When an O atom (bonded to 3 In and 1 Zn; 3.11 Å from the defect) at an O vacancy holding two H (charge +2; as one H on metal and a hydroxyl; the missing O was bonded to 2 In and 1 Zn; nearest metals In at 2.0 Å, In at 2.3 Å, Zn at 2.7 Å, Ga at 3.4 Å and Ga at 3.6 Å) in amorphous InGaZnO4 is calculated with r²SCAN (remark: such values missed their lab check; a learned potential made the glass; the structure isn't a minimum in HSE06), the ¹⁷O quadrupolar coupling constant C_Q is -1.45 MHz and the asymmetry parameter of the nuclear quadrupole interaction is 0.16.
We ran r2SCAN+rVV10 on the reaction In(CH3)3(g) → In(CH3)2* + CH3* (dissociative adsorption; the two halves go to the two atoms of one dimer) at whichever two nearby dimer atoms give the lowest path (bare Si and bare Si) on clean 2×1-reconstructed Si(001) (cell area 2.36 nm²) (remark: not checked against measurements) and found that its ΔE_ads of the pre-reaction complex (negative when bound) is -0.72 eV, its reaction energy ΔE (separated reactants → product) is -3.16 eV and its reaction energy (from the separated reactants to the product, at the best site found) is -3.32 eV.
We ran r²SCAN on Ar trapped at a vacancy of Ni in NiAl (Pm-3m) (Ar next to 8 Al and 6 Ni) and found that its Ar Bader charge is -0.44 e and its Ar Bader volume is 15.4 Å^3.
When ion-pair production of Br⁻ and the loosely bound complex [SnH2]⁺ from SnH2Br by electron impact in the gas phase is calculated with ωB97M-V//ωB97X-D3(BJ) (remark: not checked against measurements), the 0 K thermochemical threshold energy is 6.74 eV.
When the reaction [C4H12NSi]* + Ru(acac)2(CO)2 → [C4H12NSi]Ru(acac)2(CO)* + CO (Ru(acac)2(CO)2 = bis(acetylacetonato)dicarbonylruthenium) at a full inhibitor layer of bis(dimethylamino)dimethylsilane (bound by SiMe2(NMe2)2 + H* → SiC4H12N* + C2H7N; 2.1 per nm²), less one molecule per cell, on a-SiO2 with an OH site density of 4.1 sites/nm² (surface cell area 1.45 nm²) is calculated with r2SCAN+rVV10 (remark: not checked against measurements; one patch of a glass that a learned potential made; the reference layer relaxed to a lower form; the slab has a lower form), the transition-state energy referenced to the reactants at infinite separation is 1.31 eV, the E_TS − E_IS, with the adsorbed state as initial state (IS) is 2.39 eV, the reaction energy from the separated reactants to the adsorbed products is 0.42 eV and the ΔE, separated reactants → separated products is 0.42 eV.
We ran rev-vdW-DF2//r2SCAN+rVV10 on HfI4 adsorbed on a full inhibitor layer of acetylacetone (enol) (bound by Hacac + OH* → C5H7O2* + H2O; 3.3 per nm²) on a-HfO2 with an OH site density of 6.7 sites/nm² (surface cell area 1.19 nm²) (remark: not checked against measurements; one patch of a glass that a learned potential made; the adsorbed precursor has a lower state, perhaps behind a barrier) and found that its adsorption energy for molecular (undissociated) adsorption, negative if favourable is -0.49 eV.
We ran binary-encounter-Bethe (BEB) theory on Hartree-Fock orbitals with an ωB97M-V threshold on gaseous NBr (name: nitrogen monobromide) (remark: not checked against measurements; its ionization threshold is unsure) and found that its maximum total ionisation cross section by electron impact is 5.29 Å² and its E(σ_max) for electron-impact ionization is 72 eV.
When a Zn atom (bonded to 4 O; 3.12 Å from the defect) at interstitial H (charge -1; as H on metal; nearest metals Ga at 1.6 Å, Ga at 2.1 Å, Ga at 2.9 Å, Zn at 3.1 Å and Zn at 3.2 Å) in amorphous Ga-Zn oxide (Ga:Zn = 2:1) is calculated with r²SCAN (remark: not checked against measurements; a learned potential made the glass; usually not the lowest form at this charge; includes a lasting rearrangement of the glass; without the cell's charged background, about 0.2 eV higher per unit of positive charge; with the core hole its sign may differ), the initial-state ΔBE(Zn 1s) vs. the Zn mean in the defect-free film is -0.24 eV and the Zn 1s BE shift (initial state only, same atom, defective minus pristine) is -0.01 eV.
When yttrium-doped wurtzite Al0.83Sc0.17N (2.08% of cation sites) (σ = 0, single SQS configuration, Al39Sc8YN48) is calculated with r²SCAN (remark: the same calculation in r2SCAN+rVV10 missed its lab check), the electronic dielectric constant in the basal plane is 4.65 and the ε_zz^∞ (z ∥ c) is 4.84.
When the reaction CHCHCCCH2CHC* → CCHCH2CCCHC* + H* on Ir(111) is calculated with harmonic transition-state theory on r2SCAN+rVV10//rev-vdW-DF2 (remark: the same calculation in rev-vdW-DF2 missed its lab check on barriers), the log10 k_f(200 °C) in s⁻¹ is 6.6, the log10 k_f(300 °C) in s⁻¹ is 7.8, the log10 k_f(400 °C) in s⁻¹ is 8.6 and the log10 of the reverse rate constant in s⁻¹ at 300 °C, per site at unit coverages is 8.1.
When silicon dangling bond with two Si neighbors and one O neighbor, near the interface between Si(001) and HfO2 (0.6 Å into the Si from interface 2, the lower (001) face of Si against HfO2, total charge 0, reaction: Si• + NH3 → Si-NH2 + H) is calculated with r2SCAN + harmonic transition-state theory (remark: one path at one site in one model; the bonds that change differ from those named; the released atom ends up bonded, not free; only H's modes are counted; no tunnelling; not checked against measurements), the hydrogen-to-deuterium isotope effect on the backward reaction rate at 125 °C is 2.0 and the hydrogen-to-deuterium isotope effect on the backward reaction rate at 400 °C is 1.6.
When a top Ni atom (originally bonded to 5 Cl) carrying 2 OiPr (the surface has 2 Cl fewer) on NiCl2(10-14) (1.44 nm² cell) is calculated with r2SCAN+rVV10, the Bader partial charge on the nickel atom is 1.19 e, the total ligand charge by Bader partitioning is -1.16 e, the distance the Ni atom is displaced outwards is 0.04 angstrom, the shortest nickel–surface bond length is 2.32 angstrom and the number of remaining Ni–surface bonds is 3.
When the reaction O-H* + Hf(NMe2)4 → O-Hf(NMe2)3* + HNMe2 (Hf(NMe2)4 = tetrakis(dimethylamido)hafnium) at a full inhibitor layer of aniline (bound by aniline + OH* → C6H6N* + H2O; 2.3 per nm²), less one molecule per cell, on hydroxylated m-ZrO2(-111), bridging OH coverage 4.5 nm⁻² (surface cell area 1.33 nm²) is calculated with r2SCAN+rVV10 (remark: other bonds change too), the H–N distance of the forming or breaking bond in the activated complex is 1.24 angstrom, the Hf–O distance of the forming or breaking bond in the activated complex is 2.22 angstrom, the O–H distance of the forming or breaking bond in the activated complex is 1.24 angstrom and the Hf–N distance of the forming or breaking bond in the activated complex is 2.21 angstrom.
When the etch step *ReCl4 + *Cl → ReCl5(g) (the Re is an adatom, and takes Cl from the terrace) on Re(0001) bearing 5.7 terrace Cl per nm² (1.05 nm² supercell) is calculated with RPBE//r2SCAN+rVV10 (remark: not checked against measurements; the open-shell product is less sure; the saddle may be that of another motion), the overall activation barrier including product desorption (maximum energy increase from any state to a subsequent one) is 1.60 eV.
We ran r2SCAN ΔSCF on r2SCAN+rVV10 geometries on a Cl atom (in C3H7Cl2Si; bonded to Si, and to Ti of the surface; one of 2 alike) of reacted Si(nPr)Cl3 (split into C3H7Cl2Si (on Ti) and Cl (on Ti)) on bare, unpassivated (100) TiN (areal coverage of 0.86 per square nanometer) (remark: not checked against measurements; other products may be lower) and found that its core-level Cl 2p3/2 binding-energy shift (relative to Cl bonded to Si in gaseous Si(nPr)Cl3, after adding the adsorbate-free surface's work function) is -3.57 eV, its initial-state part of the Cl 2p3/2 shift (relative to Cl bonded to Si in gaseous Si(nPr)Cl3, after adding the adsorbate-free surface's work function) is -1.29 eV and its final-state (screening) part of the Cl 2p3/2 shift (relative to Cl bonded to Si in gaseous Si(nPr)Cl3, after adding the adsorbate-free surface's work function) is -2.28 eV.
When the formation of Ti* and Cl* from TiCl* on the Si-terminated (021) plane of C49-type TiSi2 (axis convention a < c < b) is calculated with optB88-vdW//rev-vdW-DF2 (remark: this method puts whole depositions too far uphill), the reaction energy relative to isolated adsorbed species, without coadsorbate interactions is 0.74 eV.
We ran r2SCAN+rVV10 on the reaction O-ZnEt* + H2O → O-Zn(OH)* + C2H6 (co-reactant's ligand exchange; following O-H* + ZnEt2 → O-ZnEt* + C2H6; the grafted Zn is bonded to one O and one OH of the surface) on hydroxylated cubic bixbyite In2O3(111) with 3.4 bridging OH groups per nm² (1.78 nm² supercell) and found that its Zn-O bond length of the newly formed bond in the product is 1.89 angstrom.
When a ferroelectric Pca2_1 Hf0.5Zr0.5O2(001) film sandwiched between W(110) electrodes under short-circuit conditions (8 cation planes thick, ordered alloy, bcc W strained to fit the film, abrupt single-domain model, polarization counted from cubic fluorite, with Ta in place of all the outermost cations and 1/2 O added for each outermost cation at its top interface, polarized away from the top interface) is calculated with r2SCAN+rVV10 (remark: not checked against measurements), the electron barrier shift ΔΦ_e at the upper interface (nonstoichiometric minus stoichiometric) is 0.33 eV.
When MoCl5 adsorbed on a full inhibitor layer of acetylacetone (enol) (bound by Hacac → C5H7O2* + ½ H2; 2.5 per nm²), less one molecule per cell, on clean Ru(0001) (surface cell area 1.57 nm²) is calculated with r2SCAN+rVV10 (remark: not checked against measurements), the adsorption energy for molecular (undissociated) adsorption, negative if favourable is -3.64 eV.
We ran HSE06 on lutetium-doped wurtzite Al0.75Sc0.25N (2.08% of cation sites) (σ = 0, single SQS configuration, Al35Sc12LuN48) and found that its static dielectric constant in the c-plane, strain-clamped is 8.99 and its low-frequency dielectric constant for E ∥ c, clamped cell is 12.00.
We ran ωB97X-D3(BJ) on gaseous In(OSiH3)⁻ (doublet, anion of: (siloxo)indium) and found that its distance between In and O is 2.146 angstrom.
We ran r2SCAN+rVV10//rev-vdW-DF2 on the reaction MoO2I2(g) + 2 SiH4(g) → Mo(s) + 2 SiO(g) + 4 H2(g) + 2 I(g) (remark: this method missed its lab check, putting depositions too far uphill) and found that its E_elec(products) − E_elec(reactants) is 6.10 eV, its reaction Gibbs energy at 200 °C with all gaseous species at partial pressures of 1 bar is 3.15 eV, its reaction Gibbs energy at 300 °C with all gaseous species at partial pressures of 1 bar is 2.57 eV and its reaction Gibbs energy at 400 °C with all gaseous species at partial pressures of 1 bar is 1.99 eV.
We ran r2SCAN + a Boltzmann size-effect model on B19 AuCd ((100)-oriented single crystal, current in the (100) plane at 90° to [010], completely diffuse boundary scattering at the surfaces) (remark: not checked against measurements; its bulk resistivity comes from a calculation that missed its lab check) and found that its film resistivity ρ at t = 5 nm, T = 295 K is 17.1 uOhm cm, its film resistivity ρ at t = 10 nm, T = 295 K is 12.9 uOhm cm and its film resistivity ρ at t = 20 nm, T = 295 K is 10.5 uOhm cm.
We ran PBE0-D3(BJ) on the gas-phase reaction AlMe2(acac) → AlMe2 + acac (acac: acetylacetonato) and found that its Al-O bond length to the leaving ligand in the reactant is 1.846 angstrom, its total Wiberg-Mayer bond order to the dissociating ligand is 0.96, its total Bader charge of the departing ligand in the reactant complex is -0.88 e and its vertical bond dissociation energy, electronic energy only is 633 kJ/mol.